First-principles data

At the r2SCAN+U level, Cs4MoF7 [C2/m] shows a conduction-band density-of-states effective mass of 5.0 m_0, an effective conduction band density of states (300 K) of 2.8e+20 cm⁻³, a CB1–CB2 separation within the CBM spin channel of 0.16 eV, a m*_DOS,h of 24 m_0, an effective density of states in the valence band at room temperature of 2.9e+21 cm⁻³ and a splitting between the top valence band and the next same-spin band of 0.38 eV.
According to DFT (r2SCAN), CDO-type zeolite SiO2 [Cmcm] has a conduction-band density-of-states effective mass of 0.63 m_0, an effective conduction band density of states (300 K) of 1.3e+19 cm⁻³, an E_CB2 − E_CB1 of 0.56 eV, a hole effective mass m_p* of 2.6 m_0, a m*_DOS,h of 4.1 m_0 and an effective density of states in the valence band at room temperature of 2.1e+20 cm⁻³.
At the r2SCAN+rVV10 level, CuC12N4H8Br2 [P-1] shows a conduction-band density-of-states effective mass of 9.0 m_0, an effective conduction band density of states (300 K) of 6.7e+20 cm⁻³, a CB1–CB2 separation within the CBM spin channel of 0.91 eV, a separation between the spin-up and spin-down conduction band minima of 0.96 eV, a hole effective mass m_p* of 16 m_0 and a m*_DOS,h of 11 m_0.
According to DFT (r2SCAN), PrScTeO6 [P-31c] has a conduction-band density-of-states effective mass of 1.2 m_0, an effective conduction band density of states (300 K) of 3.2e+19 cm⁻³, an E_CB2 − E_CB1 of 0.20 eV, a hole effective mass m_p* of 3.3 m_0, a m*_DOS,h of 5.4 m_0 and an effective density of states in the valence band at room temperature of 3.2e+20 cm⁻³.
According to r2SCAN+rVV10, Tl2Pu2HfSe6 [C2/m] has a conduction-band density-of-states effective mass of 5.2 m_0, an effective conduction band density of states (300 K) of 3e+20 cm⁻³, a CB1–CB2 separation within the CBM spin channel of 0.00 eV, a separation between the spin-up and spin-down conduction band minima of 0.71 eV, a hole effective mass m_p* of 0.66 m_0 and a m*_DOS,h of 0.82 m_0.
According to DFT (r2SCAN), CaBiO3 [R3] has a conduction-band density-of-states effective mass of 1.5 m_0, an effective conduction band density of states (300 K) of 4.7e+19 cm⁻³, an E_CB2 − E_CB1 of 3.30 eV, a hole effective mass m_p* of 1.8 m_0, a m*_DOS,h of 7.6 m_0 and an effective density of states in the valence band at room temperature of 5.2e+20 cm⁻³.
At the DFT (r2SCAN) level, Ca2NpO5 [C2/c] shows a conduction-band density-of-states effective mass of 6.5 m_0, an effective conduction band density of states (300 K) of 4.1e+20 cm⁻³, a CB1–CB2 separation within the CBM spin channel of 0.02 eV, a separation between the spin-up and spin-down conduction band minima of 0.14 eV, a m*_DOS,h of 31 m_0 and an effective density of states in the valence band at room temperature of 4.4e+21 cm⁻³.
According to DFT (r2SCAN), CsRb2PtO4 [Immm] has a conduction-band density-of-states effective mass of 19 m_0, an effective conduction band density of states (300 K) of 2.2e+21 cm⁻³, a CB1–CB2 separation within the CBM spin channel of 0.00 eV, a hole effective mass m_p* of 23 m_0, a m*_DOS,h of 16 m_0 and an effective density of states in the valence band at room temperature of 1.7e+21 cm⁻³.
At the r2SCAN+rVV10 level, KAuTe [Pmma] shows a conduction-band density-of-states effective mass of 0.73 m_0, an effective conduction band density of states (300 K) of 1.6e+19 cm⁻³, an E_CB2 − E_CB1 of 1.12 eV, a hole effective mass m_p* of 0.51 m_0, a m*_DOS,h of 0.76 m_0 and an effective density of states in the valence band at room temperature of 1.7e+19 cm⁻³.
At the r2SCAN+rVV10 level, Rb3NbPo4 [I-43m] shows a conduction-band density-of-states effective mass of 1.4 m_0, an effective conduction band density of states (300 K) of 4.4e+19 cm⁻³, an E_CB2 − E_CB1 of 0.00 eV, a hole effective mass m_p* of 0.82 m_0, a m*_DOS,h of 1.7 m_0 and an effective density of states in the valence band at room temperature of 5.5e+19 cm⁻³.
According to r2SCAN+rVV10, Cs2HfAt6 [Fm-3m] has a conduction-band density-of-states effective mass of 4.7 m_0, an effective conduction band density of states (300 K) of 2.6e+20 cm⁻³, an E_CB2 − E_CB1 of 0.00 eV, a hole effective mass m_p* of 0.93 m_0, a m*_DOS,h of 3.6 m_0 and an effective density of states in the valence band at room temperature of 1.7e+20 cm⁻³.
At the r2SCAN+U level, Li4CoIrO6 [C2] shows a conduction-band density-of-states effective mass of 17 m_0, an effective conduction band density of states (300 K) of 1.8e+21 cm⁻³, a CB1–CB2 separation within the CBM spin channel of 0.03 eV, a hole effective mass m_p* of 6.0 m_0, a m*_DOS,h of 9.1 m_0 and an effective density of states in the valence band at room temperature of 6.9e+20 cm⁻³.
At the DFT (r2SCAN) level, AgCuZrS3 [Cmcm] shows a conduction-band density-of-states effective mass of 1.8 m_0, an effective conduction band density of states (300 K) of 5.9e+19 cm⁻³, an E_CB2 − E_CB1 of 0.00 eV, a hole effective mass m_p* of 0.73 m_0, a m*_DOS,h of 2.1 m_0 and an effective density of states in the valence band at room temperature of 7.7e+19 cm⁻³.
According to DFT (r2SCAN), Li2Tl2US4 [C2/m] has a conduction-band density-of-states effective mass of 4.0 m_0, an effective conduction band density of states (300 K) of 2e+20 cm⁻³, a CB1–CB2 separation within the CBM spin channel of 0.13 eV, a separation between the spin-up and spin-down conduction band minima of 0.74 eV, a hole effective mass m_p* of 1.6 m_0 and a m*_DOS,h of 2.3 m_0.
At the r2SCAN+U level, CaV3O8 [C2/m] shows a conduction-band density-of-states effective mass of 1.5 m_0, an effective conduction band density of states (300 K) of 4.6e+19 cm⁻³, a CB1–CB2 separation within the CBM spin channel of 0.19 eV, a separation between the spin-up and spin-down conduction band minima of 0.51 eV, a hole effective mass m_p* of 9.6 m_0 and a m*_DOS,h of 7.2 m_0.
At the DFT (r2SCAN) level, Cu4GeP10 [R3m] shows a conduction-band density-of-states effective mass of 0.22 m_0, an effective conduction band density of states (300 K) of 2.6e+18 cm⁻³, an E_CB2 − E_CB1 of 0.97 eV, a hole effective mass m_p* of 0.51 m_0, a m*_DOS,h of 0.47 m_0 and an effective density of states in the valence band at room temperature of 8e+18 cm⁻³.